Calculated properties

compound & symmetry & functional & result \\
\hline
BaCaPd$_{4}$In$_{2}$ & P-6m2 & r2SCAN & Ca NQCC (absolute value) 2.37 MHz; highest-frequency Ca NQR line 0.508 MHz; electric field gradient V$_{zz}$ at In 19.2 ×10²¹ V/m²; η$_{Q}$(In) 0.00; In NQCC (absolute value) 358 MHz; highest-frequency In NQR line 59.6 MHz \\
InTiVBr6 & C2 & r2SCAN+U+rVV10 & Ti NQCC (absolute value) 49.2 MHz; highest-frequency Ti NQR line 10.3 MHz; electric field gradient V$_{zz}$ at V 0.33 ×10²¹ V/m²; η$_{Q}$(V) 0.26; V NQCC (absolute value) 0.412 MHz; highest-frequency V NQR line 0.088 MHz \\
Be$_{3}$Mn$_{4}$Si$_{3}$O$_{12}$Se & P-43n & r2SCAN+U & O NQCC (absolute value) 2.93 MHz; highest-frequency O NQR line 0.781 MHz; electric field gradient V$_{zz}$ at Se 0.096 ×10²¹ V/m²; η$_{Q}$(Se) 0.04 \\
Gd3BiSn4O14 & R-3m & r2SCAN & Bi NQCC (absolute value) 212 MHz; highest-frequency Bi NQR line 35.3 MHz \\